DFT (r2SCAN) predicts that ordered Sn0.5Si0.5 in P1 (remark: doubtful: it includes the strain energy of another functional's geometry) has a mixing energy relative to Si and Sn in the R-3 structure of 127.9 meV per atom.